According to r2SCAN+rVV10, a surface O atom (bonded to 2 Zr, and to Si of the adsorbate; 0.3 Å below the adsorbate-free surface's top heavy atom) beside the adsorbed product of the step O-H* + SiH2(NEt2)2 → O-SiH2(NEt2)* + HNEt2 on hydroxylated m-ZrO₂(-111) at a bridging OH coverage of 4.5 nm⁻² (adsorbate coverage of 0.75 per nm²) (remark: the product may have lower forms) has a smallest bonded O–Zr distance of 2.15 Å, a distance from O to its farthest bonded Zr neighbor of 2.32 Å and an O(surface)-Si(adsorbate) bond distance of 1.62 Å.